Calculated properties

[DFT (PBEsol)] ZrO2 in the polar orthorhombic Pca2_1 phase, (111) film, -2% biaxial strain, single domain, axis 1 = long axis, axis 3 ∥ P (fluorite reference) (remark: not checked against measurements): e33 = -2.08 C/m², e31 = -1.20 C/m², e32 = -1.96 C/m², e15 = -0.18 C/m², e24 = 0.80 C/m²
[r2SCAN+rVV10//rev-vdW-DF2] Ir(PF3) adsorbed on the Ir(111) surface (remark: the same calculation in rev-vdW-DF2 missed its lab check): formation energy relative to Ir(s), HF(g), PH3(g) and H2(g) = -1.84 eV
[PBEsol on r2SCAN geometries] amorphous Al2O3 between W(110) electrodes with 6.2 more O per nm², Al on W's site (in the electrode's outer plane; nearest its centre are Al at 0.0 Å, O at 1.9 Å and W at 2.7 Å) in a stack (remark: atoms' shifts narrowly missed their lab check; one small model of the interface; the stack has a lower, rebuilt form; includes a wider rearrangement of the stack): initial-state shift in the 1s binding energy of one oxygen atom caused by the defect centered 4.2 Å away = -0.02 eV
[r2SCAN-D4//PBE0-D3(BJ)] gas-phase reaction InCl2(O2CH) → InHCl2 + CO2 (remark: not checked against measurements): enthalpy of activation at 298 K (one step) = 140.3 kJ mol⁻¹
[r2SCAN meta-GGA] Σ27 (552)[1-10] symmetric tilt grain boundary in bcc W (remark: not checked against measurements): work of decohesion to relaxed, pristine free surfaces = 4.82 J m-2, ideal work of cleavage of the bulk crystal on the GB planes = 7.70 J m-2
[r2SCAN meta-GGA] Si substituting for Ni at the coincidence interface of Si-terminated NiSi2(111) with Ti-terminated TiN(111), lowest-energy position, area per antisite 0.88 nm², commensurate at 7:12 surface cells, twist angle of 10.9°, in-plane strains of -2.8% and -2.8% in TiN (remark: an idealized interface, with no sites tried inside the TiN): shortest Si-Si bond length at the antisite atom = 2.37 Å, d_min(Si-Ti) at the antisite atom = 2.56 Å, Bader atomic charge, Si antisite atom = -0.51 e, μ_Hirshfeld of the Si antisite = 0.00 μ_B, Voronoi cell volume of the Si antisite atom = 14.8 Å3
[transition-state theory on CCSD(T)//PBE0-D3(BJ)] the gas-phase reaction GeH3Et → GeH2 + C2H6 (remark: not checked against measurements): log10 of the high-pressure-limit rate constant in s⁻¹ at 200 °C = -12.9, log10 of the high-pressure-limit rate constant in s⁻¹ at 300 °C = -8.2, log10 of the high-pressure-limit rate constant in s⁻¹ at 400 °C = -5.0
[rev-vdW-DF2//r2SCAN+rVV10] OH adsorbed on α-cristobalite SiO2(101) with 2.4 OSiMe3 and 2.4 OH per nm², coverage 0.61 per nm², reacted: OH2 (with H from the surface, unbound) (remark: not checked against measurements; one of several forms of this termination; other products may be lower): E_ads for reactive adsorption from the gas phase (negative if exothermic) = -1.57 eV
[ωB97X-D3(BJ)] WCl6 + HN(CH3)2 → W(N(CH3)2)Cl5 + HCl (protonolysis, gas phase): length of the newly formed W–N bond in the first product = 1.92 Å, Mayer bond order between the newly bonded W and N atoms in the first product = 1.31, Hirshfeld charge of W in the first product = 0.58 e, newly formed H–Cl bond distance in product 2 = 1.28 Å, MBO(H–Cl) for the new bond in the second product = 0.99
[PW6B95-D3(BJ)//ωB97X-D3(BJ)] the gas-phase abstraction WCl6 + SiCl3 → WCl5 + SiCl4 (remark: the same calculation in ωB97M-V missed its lab check on transition metals' reaction enthalpies; strong spin-orbit coupling is left out): Δ_rH(298 K) = -229.4 kJ mol⁻¹
[HSE06 on r2SCAN geometries] a-InGaZnO (In:Ga:Zn = 1:3:6), O atom (bonded to 2 Ga and 1 Zn; 3.57 Å from the defect) at interstitial H (charge -1; as H on metal; nearest metals Ga at 1.6 Å, Zn at 1.9 Å, Zn at 2.6 Å, Ga at 2.7 Å and Ga at 3.1 Å) (remark: such values missed their lab check; a learned potential made the glass; usually not the lowest form at this charge): ¹⁷O NMR quadrupolar coupling parameter C_Q = 3.90 MHz
[transition-state theory on rev-vdW-DF2 on r2SCAN+rVV10 geometries] one Ne atom on free-standing graphene with a 21.8° tilt boundary of pentagons and heptagons (remark: not checked against measurements; rough, by a factor of ten or more; no tunnelling): log10 of the permeation rate per pore in s⁻¹ from the gas at 1 bar and 25 °C = -207.4, log10 of the permeation rate per pore in s⁻¹ from the gas at 1 bar and 400 °C = -88.8